Calculated properties

- Ca2RhPt3Si4 in C222, As substituting for Si (site 3 of 3), 1 in 12: r2SCAN meta-GGA substitution energy E_sub 0.4 eV
- rhombohedral Ga₂Al₃As₂Sb₃ in R3m, no. 160, In_Al (next to 3 As and 1 Sb), 1 in 12: DFT-LDA substitution energy E_sub 0.3 eV
- orthorhombic Ca₃Pt₃Cu in Cmcm, no. 63, Zn_Cu, 1 in 6: DFT (PBEsol) substitution energy E_sub -0.7 eV
- monoclinic TaSe₃ (tantalum triselenide) in P2₁/m, no. 11, Cu_Ta (site 2 of 2), 1 in 8: rVV10 substitution energy E_sub 3.2 eV
- Sr5Au4Ge in P4/mmm, La substituting for Sr (site 3 of 3), 1 in 20: MACE-MPA-0 (machine-learned potential) substitution energy E_sub -0.4 eV
- CrPt6Ga in P4/mmm, Pb substituting for Ga, 1 in 4: r2SCAN meta-GGA substitution energy E_sub 1.7 eV
- KZnB3O6 in P-1, Bi substituting for Zn, 1 in 4: vdW-DF2 (remark: doubtful: it includes the strain energy of another functional's geometry) substitution energy E_sub 2.6 eV
- Ti5VC2N4 in Cm, W substituting for Ti (site 4 of 5), 1 in 15: mBEEF (remark: doubtful: it includes the strain energy of another functional's geometry) substitution energy E_sub 4.0 eV
- γ′-trinickel aluminide in Pm3̄m, no. 221, Nb_Al, 1 in 8: r2SCAN+rVV10 substitution energy E_sub 0.3 eV
- tetragonal Cu₂ZnGeTe₄ in I4̄2m, no. 121, Sn_Ge, 1 in 4: DFT-LDA substitution energy E_sub -0.2 eV
- ZnO (zinc oxide), Te_Zn, 1 in 18: r2SCAN+SOC substitution energy E_sub 4.7 eV
- Ti6Ge2Si in P31m, As substituting for Si, 1 in 6: SevenNet-0 (machine-learned potential) substitution energy E_sub -0.5 eV
- orthorhombic HfTiTe₄ in Imma, no. 74, Nb_Hf, 1 in 4: DFT (PBEsol) substitution energy E_sub 1.3 eV
- rhombohedral BiInO₃ (bismuth indate) in R3c, no. 161, Ga_In, 1 in 8: DFT (PBEsol) substitution energy E_sub -0.5 eV
- Co7Ge3Si in P3m1, Fe substituting for Co (next to 6 Co, 2 Ge and 3 Si), 1 in 21: r2SCAN meta-GGA (remark: doubtful: the cells may differ in a second way, such as a distortion that only some of them made, so their differences needn't come from the stated change) substitution energy E_sub 0.1 eV
- tetragonal MgGeAs₂ (magnesium germanium arsenide) in I4̄2d, no. 122, Pt_Mg, 1 in 8: r2SCAN meta-GGA substitution energy E_sub 1.6 eV
- lithium niobite (LiNbO₂), Ru_Li, 1 in 8: HSE06 hybrid DFT (remark: doubtful: it includes the strain energy of another functional's geometry) substitution energy E_sub 6.9 eV
- orthorhombic Ag₂CdSiS₄ in Pmn2₁, no. 31, Sb_Cd, 1 in 4: r2SCAN meta-GGA substitution energy E_sub 2.4 eV
- orthorhombic Ba₂CuO₃ in Immm, no. 71, Be_Cu, 1 in 5: DFT (PBEsol) (remark: doubtful: a missing or small moment may come from starting with too little spin, or none) substitution energy E_sub -2.7 eV
- tetragonal Zr₄ZnGa in I422, no. 97, Sn_Ga, 1 in 4: HSE06 hybrid DFT substitution energy E_sub 0.1 eV
- tetragonal TaIrNiZn in I4̄m2, no. 119, Cu_Ir, 1 in 8: MACE-MPA-0 (machine-learned potential) substitution energy E_sub 1.6 eV
- Sr2IrCoSi2 in P-4m2, Pt substituting for Ir, 1 in 4: AM05 (remark: doubtful: it includes the strain energy of another functional's geometry) substitution energy E_sub -0.1 eV
- orthorhombic Pt₃Ge₂ in Cmcm, no. 63, Ta_Ge (7-fold site), 1 in 12: optPBE-vdW (remark: doubtful: it includes the strain energy of another functional's geometry) substitution energy E_sub 0.3 eV
- monoclinic ScIn₂AlN₄ in P2/m, no. 10, S_N (next to 2 Al, 3 In and 1 Sc), 1 in 16: DFT (PBEsol) substitution energy E_sub 1.3 eV